Compound; Symmetry; Case; Theory; Remark; Result
WTiSi3C5; P3m1; neutral C vacancy (next to 1 Si and 3 Ti), 40-atom cell; r²SCAN; -; density of states N(E) averaged over approximately EF ± 0.4 eV 0.310 states/eV per atom
Ti2C; Fd-3m; point defect P_C, 25% P; r²SCAN; -; "a 8.858 Å; mean dopant-site bond length (CN = 6) 2.329 Å; atomic volume change ΔΩ/Ω0 8.355 %"
AgBa2O4; I4/mmm; (001) slab, 12.9 Å film; HSE; doubtful: it includes the strain energy of another functional's geometry; specific surface energy 0.44 J/m2
Ti3Hf3Ge2Si; P-62m; (10-10) slab, 12.1 Å film; GGA-PBEsol; -; density of states N(E) averaged over approximately EF ± 0.2 eV 0.903 states/eV per atom
AlGa5N3As3; P3m1; point defect Zn_Ga (site 5 of 5), 1 in 15; r²SCAN; -; "a 3.556 Å; unit cell dimension c 17.87 Å; average nearest-neighbor distance at the doped site 1.986 Å; atomic volume change ΔΩ/Ω0 -0.997 %"
SnZn2Sc2; C2/m; -; WC; -; density of states N(E) averaged over approximately EF ± 0.4 eV 0.737 states/eV per atom
MoI3; Pmmn; neutral I vacancy (site 3 of 4), 32-atom cell; DD-r2SCANH; -; "calculated maximum bandgap in the neighbourhood of the Fermi energy 1.597 eV; calculated HOMO-LUMO gap 1.597 eV; total spin magnetic moment of the cell 1 μ_B; maximum spin magnetic moment on a single atom 2.688 μ_B"
CaSrSCl2; P2/m; -; HSE06+D3(BJ); -; electron effective mass 0.65 m_0
Sc4SbS3; P63/mmc; -; SCAN+rVV10; -; density of states N(E) averaged over approximately EF ± 0.4 eV 0.471 states/eV per atom
MgPdGa; P-62m; (10-10) surface, 8.5 Å film; HSE; -; density of states N(E) averaged over approximately EF ± 0.2 eV 0.293 states/eV per atom
Zn2Au2Mg3; Cmmm; neutral point defect Au_Zn, 28-atom cell, from the pure elements; GGA-PBEsol; -; formation energy E_f -0.79 eV
Ruddlesden-Popper Cd2Rb3Cl7; -; -; GGA-PBEsol; -; calculated smallest direct gap 3.003 eV
Au5Ta; C2/m; -; r2SCAN+rVV10; -; density of states N(E) averaged over approximately EF ± 0.2 eV 0.425 states/eV per atom
SnZnCu2SSe3; P1; point defect Cl_S, 1 in 4; r²SCAN; -; "a 5.662 Å; lattice parameter b 5.645 Å; unit cell dimension c 6.969 Å; mean dopant-site bond length (CN = 4) 2.610 Å; atomic volume change ΔΩ/Ω0 1.729 %"
InAl3N3P; Pm; Sb substituting for P, 1 in 4; HSE; -; calculated maximum bandgap in the neighbourhood of the Fermi energy 0.804 eV
Co16Ru4Zr3Hf; P-43m; -; PET-OMat-S (machine-learned potential); -; average volume per atom 13.0 A^3/atom